Computed values

| formula | symmetry | case | method | remark | result |
|---|---|---|---|---|---|
| rearranged form of bare β-Si3N4(0001) | - | recoil ejection of Si from the surface, kick 25° from the outward normal at a random open azimuth to the Si atom, which has 3 Si-N bonds to the surface and lies 0.66 Å below the highest atom, 1.50 nm² cell at 0 K, one trajectory after a recoil of 19.74 eV, the departing fragment being the kicked atoms with any ligands that hung on them, less any that have broken away | r²SCAN molecular dynamics | - | kinetic energy of the departing fragment along the normal (at 5.54 fs) 14.43 eV; kinetic energy of the departing fragment along the normal (at 10.6 fs) 13.93 eV; kinetic energy of the departing fragment along the normal (at 15.83 fs) 12.68 eV; kinetic energy of the departing fragment along the normal (at 21.36 fs) 10.57 eV; kinetic energy of the departing fragment along the normal (at 27.48 fs) 7.79 eV; kinetic energy of the departing fragment along the normal (at 34.59 fs) 5.12 eV |
| non-crystalline In-Zn oxide of metal composition In:Zn = 1:5 | - | O atom (bonded to 1 In and 3 Zn; 2.66 Å from the defect) at an O vacancy with one H 2.6 Å away (charge +1; as H on metal; the missing O was bonded to 1 In and 3 Zn; the metals nearest to the vacant site are Zn at 2.4 Å, Zn at 2.6 Å, Zn at 2.7 Å, In at 2.9 Å and Zn at 3.1 Å) | LAK on r²SCAN geometries | such values missed their lab check; a learned potential made the glass; includes a lasting rearrangement of the glass | quadrupole coupling C_Q of ¹⁷O 1.57 MHz |
| a-HfO2 with F coverage of 6.7 nm⁻² | - | intact adsorbed SiF4, adsorbate coverage of 0.84 per nm² | r²SCAN on r²SCAN+rVV10 geometries | one small patch, and a learned potential made the glass; the surface is metastable, as it has a lower form; a bond of the surface opens | shift of the vacuum level by the adsorbate (relative to the adsorbate-free surface) 0.62 eV |
| Zr-doped α-Ga2O3 (space group R-3c), 1.56% Zr on the Ga sublattice, 6.5×10²⁰ cm⁻³ | - | non-SOC calculation, ordered array of neutral impurities, host at its undoped r2SCAN lattice constants | LAK on r²SCAN geometries | not checked against measurements | shift of the valence band edge on doping (aligned at the host's cores) -0.029 eV; spectral weight kept by the valence band edge 97 %; share of the valence band edge on Zr 0.0 %; shift of the conduction band edge on doping (aligned at the host's cores) 0.031 eV; spectral weight kept by the conduction band edge 98 %; share of the conduction band edge on Zr 0.2 % |
| wolfram | Pm-3n | migration of the palladium interstitial | r2SCAN meta-GGA | not checked against measurements; activation energies built on it missed their lab check | migration barrier (in all three dimensions) 0.42 eV |
| the reaction CH2CH(CH)O* → CHCH(CH)O* + H* on Rh(100) | - | - | rev-vdW-DF2 | - | C-H distance in the transition state (breaking bond) 1.60 Å; magnitude of the transition state's imaginary frequency (rigid slab) 781 cm-1; net Bader charge on the adsorbate in the transition state -0.74 e; zero-point correction to the forward barrier -0.15 eV |
| K on Zr's site in amorphous Zr41Si11N48 | - | mean over sites | RPBE on r²SCAN geometries | not checked against measurements; a learned potential made the glass | substitution energy (against bulk K and bulk Zr) 4.00 eV |
| carborundum | P63mc | Si_C at the C core of the basal-plane 30° Shockley partial dislocation, 4H polytype, Burgers vector 1/3⟨1-100⟩, line along ⟨11-20⟩, glide plane (0001), core structure: glide set, with its core atoms paired along the line, one defect per 12.3 Å of line | r2SCAN meta-GGA | this method missed its lab check in Si | binding energy to the dislocation (positive if they attract, charge 0) 2.28 eV; binding energy to the dislocation (positive if they attract, charge +1) 2.77 eV |
| monolayer MoS2, with one top S in 16 missing | - | etch step COF2(g) → COF (near the surface, with no covalent bond to it) + F (on 3 Mo) (COF2 breaking its C-F bond), 1.40 nm² cell | transition-state theory on HSE06-D3(BJ)//r²SCAN+rVV10 | not checked against measurements; its electronic state is in doubt | log10 of the rate of crossing the barrier in s⁻¹ (from the gas at 1 Torr, per free site, 25 °C) -27.7; log10 of the rate of crossing the barrier in s⁻¹ (from the gas at 1 Torr, per free site, 250 °C) -14.6; log10 of the rate of crossing the barrier in s⁻¹ (from the gas at 1 Torr, per free site, 600 °C) -7.3; log10 of the rate constant of crossing the barrier in s⁻¹ (from the adsorbed state, 25 °C) -21.3; log10 of the rate constant of crossing the barrier in s⁻¹ (from the adsorbed state, 250 °C) -6.7; log10 of the rate constant of crossing the barrier in s⁻¹ (from the adsorbed state, 600 °C) 1.1 |
| formation of GeH3(ONH2) and GeH4 from NH2OH and GeH3(GeH3) in aqueous solution | - | 1 M undissociated species in pure water, implicit solvent only | ωB97M-V/C-PCM//B3LYP-D4 | checked against only a few measurements | Gibbs energy of reaction at 25 °C 13.3 kJ/mol |
| amorphous In-Zn oxide (In:Zn = 1:3) | - | O atom (bonded to 2 In and 2 Zn; 3.00 Å from the defect) at an O vacancy holding one H (charge +1; as H on metal; the missing O was bonded to 1 In and 3 Zn; nearest metals Zn at 2.0 Å, Zn at 2.1 Å, In at 2.4 Å, Zn at 2.8 Å and Zn at 3.4 Å) | r2SCAN meta-GGA | not checked against measurements; a learned potential made the glass; without the cell's charged background, about 0.2 eV higher per unit of positive charge; with the core hole its sign may differ | initial-state O 1s binding-energy shift (relative to its element's mean in the defect-free film) 0.74 eV; initial-state O 1s binding-energy shift (relative to the same atom without the defect) 0.21 eV |
| single interstitial Co atom in a-As2Se3 | - | charge state +3, EF at midgap, averaged over the lowest-energy site of each cell | HSE06 on r²SCAN geometries | not checked against measurements; a learned potential made the glass; charge or spin leaves the guest in some cells; an electronic state is unsure; the guest binds to a flaw of the glass in some cells; this method may prefer other sites | solution energy (against a free Co atom) -1.97 eV |